First-principles data

Calculations on a (100)-oriented surface of tetragonal InCu$_4$Au$_4$ (I4/m, No. 87) (8.0-Å-thick slab) with HSE06 yield a calculated band gap of 0.00 eV.
With optB88-vdW, we obtain for a neutral vacancy on the tin sublattice (V$_{Sn}$) (site 1 of 3) in triclinic Sn$_3$TiS$_5$Se$_3$ (P1, No. 1) (24-atom supercell) (remark: doubtful: the average over energy may be far from the value at the Fermi level itself, and can even change the other way) a density of states within about 0.4 eV of the Fermi level of 0.331 states/eV per atom.
With DD-r2SCANH, we obtain for P substituting for N in Sr2TaNO3 (Cmcm) (25% P) a calculated widest gap near the Fermi level of 1.888 eV and a calculated gap between filled and empty levels of 1.888 eV.
With LDA, we obtain for vanadium on the manganese site in cubic RhMn$_4$Ta (F-43m, No. 216) (1-in-16 replacement) (remark: doubtful: it includes the strain energy of another functional's geometry) a substitution energy of -0.01 eV.
Calculations on monoclinic CdZnGe$_2$N$_4$ (Pc, No. 7) with HSE06 yield a mean distance from Zn to its 4 nearest neighbours of 2.076 Å and a mean distance from Cd to its 4 nearest neighbours of 2.240 Å.
Calculations on MgY3N (R-3c) with SevenNet-l3i5 (machine-learned potential) (remark: doubtful) yield a bulk modulus of 75 GPa.
With HSE06, we obtain for a (11-20)-oriented surface of trigonal InAg$_4$Au (P3m1, No. 156) (4.4-Å-thick slab) (remark: doubtful) a density of states within about 0.2 eV of the Fermi level of 0.294 states/eV per atom.
With r2SCAN+SOC, we obtain for monoclinic InZr$_3$C (C2/m, No. 12) an energy of formation of -0.65 eV/atom.
With r2SCAN, we obtain for a (001)-oriented surface of marrite (PbAgAsS$_3$) (7.3-Å-thick slab) an electron affinity of 3.66 eV.
With r2SCAN+D3(BJ), we obtain for Zr2VS4Te2 (Cm) a net moment of 0.15 μB/atom.
With N12, we obtain for the (101) surface of Sc3ZnAl2 (P4/mmm) (12.5 Å film) a density of states within about 0.2 eV of the Fermi level of 0.890 states/eV per atom.
Calculations on gold on the rhodium site (Au$_{Rh}$) (14-fold site) in rhombohedral Ga$_4$Rh$_3$ (R-3m, No. 166) (1-in-12 replacement) with HSE06 yield a density of states within about 0.4 eV of the Fermi level of 0.306 states/eV per atom.
With HSE06, we obtain for a neutral carbon-on-nitrogen antisite defect (C$_{N}$) in tetragonal Nb$_2$Zr$_2$CN (P4mm, No. 99) (24-atom supercell, elemental reference states) (remark: doubtful: it includes the strain energy of another functional's geometry) a defect formation energy of 0.76 eV.
Calculations on LaPdSn (Pnma) with PET-OMAD-S (machine-learned potential) yield a volume of 23.5 Å³/atom.
With PBEsol, we obtain for neutral interstitial fluorine (F$_{i}$) in tetragonal Cu$_2$LuO$_4$ (I4$_1$/a, No. 88) (28-atom supercell) a density of states within about 0.4 eV of the Fermi level of 0.354 states/eV per atom, a spin polarisation near the Fermi level of 16.83 %, a net spin moment of the cell of 2.102 μB and a largest spin moment on one atom of 0.218 μB.
With BEEF-vdW, we obtain for a (100)-oriented surface of tetragonal BaLi$_2$GeO$_4$ (I-42m, No. 121) (10.8-Å-thick slab) an ionization energy of 6.06 eV.
With N12, we obtain for orthorhombic AuAg$_5$Ti$_4$ (Amm2, No. 38) (remark: doubtful: it includes the strain energy of another functional's geometry) an energy of formation of 0.07 eV/atom.
Calculations on a neutral cobalt-on-ruthenium antisite defect (Co$_{Ru}$) in tetragonal AlCo$_2$RuC (P4/mmm, No. 123) (30-atom supercell, elemental reference states) with PBEsol yield a defect formation energy of -0.06 eV.
Calculations on rhombohedral Ga$_2$RaBr$_6$ (R3, No. 146) with r2SCAN+D3(BJ) yield a mean electron mass of 1.30 m_e.
With HSE06, we obtain for lacunar spinel V4GeSe8 (F-43m) a calculated band gap of 0.00 eV.
With r2SCAN, we obtain for a neutral K interstitial in KInO2 (R-3m) (28-atom cell) a calculated widest gap near the Fermi level of 2.907 eV and a calculated gap between filled and empty levels of 0.000 eV.
Calculations on Zn substituting for Al in CsAlF4 (P-62m) (1 in 6) with r2SCAN yield a net spin moment of the cell of 1 μB and a largest spin moment on one atom of 0.276 μB.
With LC-ωPBE, we obtain for molybdenum on the tin site (Mo$_{Sn}$) in rock-salt SnTe (1-in-16 replacement) (remark: doubtful) a calculated widest gap near the Fermi level of 2.783 eV and a calculated gap between filled and empty levels of 2.783 eV. Experiment gives undoped SnTe (NaCl type, Fm-3m) a band gap of 0.3 eV.
Calculations on a (110)-oriented surface of beta-Ni$_2$P$_2$O$_7$ (9.9-Å-thick slab) with BEEF-vdW (remark: not the ground state) yield an electron affinity of 6.24 eV.
Calculations on Mn4Co3Ni (I4/mmm) with r2SCAN+rVV10 yield a net moment of 2.14 μB/atom.
With PBEsol, we obtain for the (010) surface of KTl2Br3 (Immm) (9.8 Å film) an electron affinity of 2.41 eV.
With PET-MAD-S 1.6 (machine-learned potential), we obtain for orthorhombic Al$_5$GaP$_3$Sb$_3$ (Pmm2, No. 25) an elastic Debye temperature of 355.9 K.
Calculations on In3GaP3Sb (Amm2) with LDA yield an energy of formation of -0.19 eV/atom.
With PBEsol+D3(BJ), we obtain for monoclinic BeCsCl$_3$ (C2/m, No. 12) (remark: doubtful: it includes the strain energy of another functional's geometry) an energy of formation of -1.84 eV/atom.
With PBEsol, we obtain for a (110)-oriented surface of tetragonal RhFe$_4$Zr$_5$ (P4/mmm, No. 123) (4.5-Å-thick slab) a net moment of 0.33 μB/atom.
Calculations on Zn substituting for Al (12-fold site) in Y2PdCuAl4 (Amm2) (1 in 16) with HSE06 yield a density of states within about 0.4 eV of the Fermi level of 0.277 states/eV per atom.
Calculations on monoclinic Zn$_5$AuNi$_6$ (P2/m, No. 10) with r2SCAN yield a lattice constant a of 4.230 Å, a lattice constant b of 5.458 Å and a lattice constant c of 6.321 Å.